formula & space group & system & method & remark & result \\
\hline
amorphous Ga-Zn oxide (Ga:Zn = 1:5) & - & O atom (neighbours Zn at 1.87 Å (which has 4 O), Zn at 1.89 Å (4 O), Zn at 1.90 Å (4 O)), defect-free, quenched sample 3, 1 eV broadening, energy scale calibrated to ZnO's measured peak & r²SCAN with half a core hole & not checked against measurements; a learned potential made the glass & oxygen K-edge photoabsorption cross section at peak 1 of 3 1.23 Mb; O K-edge XANES peak height (absolute cross section, 2nd of 3 peaks) 0.53 Mb; O K-edge absorption cross section at the 3rd of 3 peaks 0.54 Mb \\
dititanium nitride (Ti2N) & #136 & potassium dopant on a titanium site, rich limits set by the pure elements or spontaneous vacancies, ignoring other compounds & RPBE on r²SCAN geometries & not checked against measurements & heat of solution of bulk potassium at the Ti-rich limit 6.71 eV; heat of solution of bulk potassium at the N-rich limit 4.93 eV \\
reaction TiCpCl3(g) + 7/2 SiH4(g) → TiSi2(s) + 3/2 SiCl2(g) + 5/2 C2H2(g) + 7 H2(g) & - & - & optB88-vdW//rev-vdW-DF2 & this method missed its lab check, putting depositions too far uphill & ZPE-uncorrected reaction energy (electronic energies only) 8.11 eV; thermodynamic driving force as ΔG of reaction at 200 °C, each gas at 1 bar 3.49 eV; thermodynamic driving force as ΔG of reaction at 300 °C, each gas at 1 bar 2.64 eV; thermodynamic driving force as ΔG of reaction at 400 °C, each gas at 1 bar 1.77 eV \\
hydroxylated monoclinic HfO2(-111), with 2.3 terminal OH and 2.3 bridging OH per nm² & - & O atom (in C4H11O3Si; bonded to C and Si, and to Hf of the surface; one of 2 alike) of the adsorbed product of the step O-Si(OEt)3* + H2O → O-Si(OH)(OEt)2* + EtOH (earlier: Si(OEt)4 binds at O-H and loses OEt as EtOH), coverage 0.76 per nm² & HSE06 ΔSCF on r²SCAN+rVV10 geometries & its lab check passed, but had no case like this; the product may have lower forms & EB(O 1s) (adsorbate-free surface E_vac = 0, calibrated to one experimental line) 537.24 eV; XPS chemical shift of O 1s from the substrate component 2.05 eV \\
a Si dangling bond (backed by three Si) near the interface of HfSiO4 on Si(001) & - & 0.6 Å into the Si from interface 1, the upper (001) face of Si against HfSiO4, total charge 0, reaction: Si• + H2S → Si-SH + H & LC-ωPBE & one path at one site in one model; the released atom ends up bonded, not free; an end point may not be fully relaxed; not checked against measurements & EFS − E(DB⁰) − E(H2S, gas) 1.01 eV \\
reaction Pt(acac)2(g) + 23 O3(g) → Pt(s) + 10 CO2(g) + 23 O2(g) + 7 H2O(g) & - & acac: acetylacetonate & r²SCAN+rVV10//rev-vdW-DF2 & this method missed its lab check, putting depositions too far uphill & ZPE-uncorrected reaction energy (electronic energies only) -89.14 eV; thermodynamic driving force as ΔG of reaction at 200 °C, each gas at 1 bar -99.89 eV; thermodynamic driving force as ΔG of reaction at 300 °C, each gas at 1 bar -102.19 eV; thermodynamic driving force as ΔG of reaction at 400 °C, each gas at 1 bar -104.43 eV \\
alpha-gallium(III) nitride & - & germanium dopant on a gallium site next to a nitrogen-site vacancy, net spin 0 μB at charge +2 and 1 μB at charge +1, in a metastable form at charge +1 & r²SCAN & the pair isn't bound at some charges; such barriers missed their lab check, and real ones can be far lower & activation barrier for capture of an electron at charge +2, Marcus model 0.00 eV; classical barrier for hole capture at charge state +1 (configuration-coordinate diagram) 0.39 eV; non-radiative hole-capture barrier by Marcus theory, starting from charge state +1 0.27 eV \\
exchange reaction SiH2ClCH3(g) + Al(CH3)3(g) → SiH2(CH3)2(g) + Al(CH3)2Cl(g) & - & - & ωB97M-V//ωB97X-D3(BJ) & not checked against measurements & ΔH‡ (298 K, singlet path, vs. separated reactants) 71.6 kJ mol⁻¹ \\
amorphous In2O3 & - & In atom (bonded to 6 O at 2.12 to 2.41 Å), defect-free, quenched sample 6 & r²SCAN with semicore states & such values missed their lab check, which had only other elements; a learned potential made the glass & C_Q(¹¹⁵In) 142 MHz \\
hexagonal boron nitride & - & carbon dopant on a boron site next to a boron-site vacancy, at the measured lattice, charge 0, Cs symmetry & RPBE & - & length of the shortest C–N bond at the defect center 1.312 angstrom \\
Be_Hf in a-Hf41Si11N48 & - & mean over sites & RPBE on r²SCAN geometries & not checked against measurements; a learned potential made the glass; some hops don't start from their lowest state; only 2 sites gave a value; sites were chosen for an easy hop of the host's atom & jump barrier into an adjacent hafnium vacancy 0.79 eV \\
adsorbed Pt monomer on Ni(111) stretched biaxially by 1.5% & - & - & RPBE & the adatom is metastable, as it's lower once it enters or rearranges the surface & nearest-neighbor Ni distance at the lowest-energy site 2.43 angstrom; perpendicular height over the clean surface's highest atom, in the most favorable site 1.92 angstrom; Bader charge in the most favourable adsorption site -0.41 e; magnitude of the adatom's Hirshfeld magnetic moment (spin only) at the lowest-energy site 0.40 μ_B \\
transition state of the gas-phase protolysis Rh(MeCp)(chd) + N2H4 → Rh(NH2NH)(chd) + MeCpH & - & singlet path; MeCpH: 1-methylcyclopentadiene, chd: 1,3-cyclohexadiene & ωB97X-D3(BJ) & - & breaking rhodium–carbon bond distance 2.30 angstrom; breaking-bond Rh-C MBO 0.74; breaking hydrogen–nitrogen bond distance 1.58 angstrom; breaking-bond H-N MBO 0.19; forming Rh–N bond length 2.02 angstrom; Mayer bond order of the forming Rh-N bond 0.70 \\
Si-terminated PtSi(011) with subsurface interstitial P & - & axes b < a < c, 1.3 P atoms/nm², most stable site up to 2.37 Å deep & rev-vdW-DF2 & metastable, as a structure with a displaced host atom lies over 1 eV lower & ν_min(P) (lowest of 3 modes, fixed host) 232 cm⁻¹; ν_mid(P) (middle of 3 modes, fixed host) 307 cm⁻¹; highest of the three vibrational frequencies of P (host atoms fixed) 382 cm⁻¹ \\
clean RuAl(110) surface with an adsorbed Pt_4 cluster & - & unreacted with the surface & RPBE & the same calculation in r2SCAN+rVV10 missed its lab check; a larger cell may hold a lower, longer shape & E(heaped or upright) − E(flat-lying) 1.18 eV \\
heavily lithium-doped ZnTe (F-43m, 1.1×10²¹ dopant atoms/cm³ on 6.25% of the zinc sites) & - & periodic array of neutral dopants, at the undoped r2SCAN+rVV10 lattice, no spin-orbit coupling & HSE06 on r²SCAN geometries & not checked against measurements & rms hole–impurity matrix element times supercell volume at momentum transfer 0.73 Å⁻¹, 0.23 eV from the band edge 37 eV Å³ \\
reaction Ru(Me-amd)2(CO)2* → Ru(CH3NC(CH3)NCH2)(Me-amd)(CO)2* + H* on Ru(0001) precovered with 12.6 Si per nm² & - & 1.59 nm² cell, Me-amd: N,N'-dimethylacetamidinate & harmonic transition-state theory on rev-vdW-DF2 & this method missed its lab check on clean surfaces' barriers; the surface itself rearranges; the layer rearranges into a higher form than its reference, and a lower one may exist; an adsorbed state may be short-lived; the layer has a lower arrangement that the search missed; the search may have missed a lower arrangement of the layer & log10 of the reverse reaction rate per site in s⁻¹ at unit coverages and 300 °C -9.7 \\
bare α-quartz SiO2(0001), closed by siloxane bridges & - & reaction Ta(NMe2)5 → Ta(NMe2)4* + NMe2* (dissociative adsorption), 1.44 nm² cell & r²SCAN+rVV10 & charges from the smooth valence density & Bader charge QB (reacting Si, TS) 3.17 e; Bader charge QB (reacting O, TS) -1.50 e; Bader charge QB (reacting Ta, TS) 2.59 e; Bader charge QB (reacting N, TS) -1.54 e \\
β-gallium(III) oxide & - & aluminum dopant on a gallium site next to a zinc dopant on a gallium site, charge 0, spin 1/2, on the Ga site with 4 O at a mean 1.84 Å and the Ga site with 6 O at a mean 2.00 Å, about C1 symmetry, nucleus: Zn with 4 O at 1.89 to 2.03 Å, part of the defect, 2.03 Å from the atom with the most spin & HSE06 & the isotropic part lacks core polarization & isotropic hyperfine coupling constant of ⁶⁷Zn -10.4 MHz; Zn-67 anisotropic HFCC A_dip (A∥ = A_iso + 2A_dip) -1.22 MHz \\
amorphous gallium zinc oxide with an atomic Ga:Zn ratio of 2:1 & - & O atom (bonded to 2 Ga and 2 Zn at 1.86 to 2.24 Å), defect-free, quenched sample 3 & LAK on r²SCAN geometries & such values missed their lab check; a learned potential made the glass & C_Q (e²qQ/h) of ¹⁷O 3.23 MHz \\
iridium (Ir) & #225 & Rh randomly substituted for Ir, 25.0 per 100 lattice sites, atoms at rest, averaged over directions & r²SCAN + Kubo-Greenwood on PBEsol geometries & spin-orbit coupling, which is left out, would probably raise it & ρ0 3.3 micro-ohm cm; concentration-normalised residual resistivity of the defects 0.13 μΩ cm per % of sites \\
baddeleyite (zirconium dioxide) & - & arsenic dopant on an oxygen site, on the O site with 3 Zr neighbours at a mean 2.09 Å, net spin 0 μB at charge +1 and 1 μB at charge 0, in a metastable form at charge +1 & DD-r²SCAN & it has rearranged away from the named sites; a lower electronic state was found; one charge is never the lowest (negative U); the host also self-traps holes; such values missed their lab check & PL band width W(0 K) for hole capture by the 0 state 0.47 eV \\
As vacancy with 2 F atoms added near the interface between Al2O3 and cation-terminated In0.5Ga0.5As(001) & - & 2.0 Å into the In0.5Ga0.5As from interface 1, the upper cation-terminated (001) face of In0.5Ga0.5As against Al2O3 & HISS & one site in one model; one charge is only metastable; the same calculation in HSE06 missed its lab check & defect transition level (+1/0) above EV of In0.5Ga0.5As 1.45 eV; defect transition level (+1/-1) above EV of In0.5Ga0.5As 1.06 eV \\
interstitial H in amorphous In-W-Zn oxide (In:W:Zn = 3:1:2) & - & 155-atom sample no. 5, Fermi level at the conduction band minimum, against ½H2 & DD-PBE0 & a learned potential made the glass; not checked against measurements & E_f at the most stable site (q = +1) -0.24 eV; minimum E_form over sites (q = -1, non-hydride structures omitted at q = -1) -0.34 eV \\